Calculated properties

r2SCAN molecular dynamics gives the recoil ejection of O from the surface of fluorinated monoclinic ZrO2(001) with 7.5 bridging F per nm² (single recoil event of 12.27 eV, O knocked outward at 0° to the surface normal, starting 1.75 Å below the highest atom, 3 O-Zr bonds to the substrate, 1.07 nm² supercell at 0 K) a net potential-energy increase ΔEp after 43.21 fs of 9.51 eV, a net potential-energy increase ΔEp after 55.35 fs of 10.22 eV, a net potential-energy increase ΔEp after 67.43 fs of 10.63 eV and a net potential-energy increase ΔEp after 84.11 fs of 10.88 eV.

r2SCAN molecular dynamics predicts that one impact of a neutral 25 eV Kr atom on dimerized Si(100) (2×1) with a single F chemisorbed on every dimer atom (perpendicular incidence, path 1.31 Å from one Si lying 2.5 Å below the top and 0.63 Å from a second Si lying 3.9 Å below the top, slab temperature 0 K, depths referenced to the highest host atom, positive downward) (remark: one trajectory, not a mean) has a net potential-energy increase ΔEp after 1.3 fs of -0.02 eV, a net potential-energy increase ΔEp after 9.8 fs of 0.07 eV, a net potential-energy increase ΔEp after 18.4 fs of 0.53 eV, a net potential-energy increase ΔEp after 27.2 fs of 1.40 eV, a net potential-energy increase ΔEp after 36.1 fs of 1.42 eV and a net potential-energy increase ΔEp after 45.1 fs of 1.18 eV.

r2SCAN molecular dynamics predicts that the recoil ejection of H from the surface of a-HfO2 (6.7 OH/nm²) (1.19 nm² slab at 0 K, outermost H with 1 bond to substrate O, launched at 6.176 eV along the outward normal, single run) (remark: a learned potential made the glass) has a net potential-energy increase ΔEp after 1.64 fs of 1.68 eV, a net potential-energy increase ΔEp after 3.75 fs of 3.81 eV, a net potential-energy increase ΔEp after 7.9 fs of 4.91 eV and a net potential-energy increase ΔEp after 17.21 fs of 5.25 eV.

r2SCAN molecular dynamics predicts that the recoil ejection of SiO from the surface of (10-10) facet of β-Si3N4, bare before replacement of 2 N by 3 O at 3.0 nm⁻² (outward-normal kick to the whole SiO group incl. shared ligands, 1 Si-N, 2 Si-O and 1 O-Si bonds to the surface, Si 1.04 Å below the highest atom, 1.32 nm² cell, 0 K, one trajectory, 20.83 eV recoil) has a net potential-energy increase ΔEp after 5.82 fs of 4.01 eV, a net potential-energy increase ΔEp after 12.78 fs of 8.35 eV, a net potential-energy increase ΔEp after 20.83 fs of 10.93 eV, a net potential-energy increase ΔEp after 32.38 fs of 13.95 eV, a net potential-energy increase ΔEp after 46.4 fs of 13.48 eV and a net potential-energy increase ΔEp after 63.45 fs of 13.40 eV.

r2SCAN molecular dynamics predicts that one impact of a neutral 25 eV Ar atom on α-quartz SiO2(0001) with 9.7 geminal silanols per nm², after 6.3 exchanges per nm² of OH for F (incident along the normal, aimed at a point 0.1 Å from the highest Si atom, on a line that passes 1.10 Å from F 0.1 Å above the top and 1.50 Å from O 0.4 Å below the top, slab at 0 K, depths below the host's highest atom, negative above it) (remark: the total energy wasn't well conserved; one trajectory, not a mean) has a net potential-energy increase ΔEp after 1.2 fs of -0.02 eV, a net potential-energy increase ΔEp after 7.1 fs of 0.12 eV, a net potential-energy increase ΔEp after 13 fs of 1.46 eV, a net potential-energy increase ΔEp after 20.4 fs of 7.07 eV, a net potential-energy increase ΔEp after 30.4 fs of 8.91 eV and a net potential-energy increase ΔEp after 54.1 fs of 14.11 eV.

r2SCAN molecular dynamics predicts that the recoil ejection of O from the surface of clean amorphous Al2O3 surface (PKA: outermost O with 2 O–Al bonds to the surface, E_PKA = 11.21 eV, direction: outward normal, cell: 1.11 nm², temperature: 0 K, one trajectory) (remark: a learned potential made the glass) has a net potential-energy increase ΔEp after 56.4 fs of 8.94 eV, a net potential-energy increase ΔEp after 71.29 fs of 9.12 eV and a net potential-energy increase ΔEp after 89.53 fs of 9.36 eV.

r2SCAN molecular dynamics gives the recoil ejection of CuH from the surface of (111)-oriented copper with 6.1 × 10¹⁴ hydrogen atoms/cm² added to its bare surface (single trajectory, E_recoil = 5.365 eV, whole-group kick of CuH (shared ligands counted) outward along the normal, 9 Cu-Cu + 1 Cu-H + 2 H-Cu anchoring bonds, Cu depth 0.94 Å below the highest atom, 0.66 nm² cell at 0 K) a net potential-energy increase ΔEp after 134.82 fs of 4.84 eV and a net potential-energy increase ΔEp after 178.82 fs of 4.98 eV.

r2SCAN molecular dynamics predicts that the recoil ejection of Si(OH)2 from the surface of Si0.5Ge0.5(100)-2×1:H (one per dimer atom) + O (13.1 per nm²) (single trajectory, recoil energy 12.34 eV, whole Si(OH)2 group kicked along the outward surface normal, 2 Si–O bonds to the surface, group's Si atom 1.80 Å below the topmost atom, 1.22 nm² cell, 0 K) has a net potential-energy increase ΔEp after 8.46 fs of 1.97 eV, a net potential-energy increase ΔEp after 19.42 fs of 4.85 eV, a net potential-energy increase ΔEp after 34.04 fs of 6.75 eV, a net potential-energy increase ΔEp after 57.27 fs of 6.93 eV and a net potential-energy increase ΔEp after 102.44 fs of 8.80 eV.

r2SCAN molecular dynamics gives the recoil ejection of Cl from the surface of initially bare Ge(100), with buckled dimers (p(2×2)), then modified (added HCl: 6.3 per nm²) (kick along the outward normal to the Cl atom, which has 1 Cl-Ge bond to the surface and is outermost, 1.28 nm² cell at 0 K, one trajectory after a recoil of 4.796 eV) a net potential-energy increase ΔEp after 10.31 fs of 0.81 eV, a net potential-energy increase ΔEp after 22.77 fs of 1.90 eV, a net potential-energy increase ΔEp after 38.17 fs of 2.69 eV, a net potential-energy increase ΔEp after 55.77 fs of 3.16 eV, a net potential-energy increase ΔEp after 77.77 fs of 3.53 eV and a net potential-energy increase ΔEp after 106.37 fs of 3.80 eV.

r2SCAN molecular dynamics predicts that the recoil ejection of N from the surface of TiN(111), with a full layer of F in the places of the next N (kick along the outward normal to the N atom, which has 6 N-Ti bonds to the surface and lies 2.45 Å below the highest atom, 0.93 nm² cell at 0 K, one trajectory after a recoil of 17.59 eV) has a net potential-energy increase ΔEp after 37.02 fs of 11.71 eV, a net potential-energy increase ΔEp after 48.81 fs of 12.92 eV, a net potential-energy increase ΔEp after 60.76 fs of 15.01 eV and a net potential-energy increase ΔEp after 77.08 fs of 14.53 eV.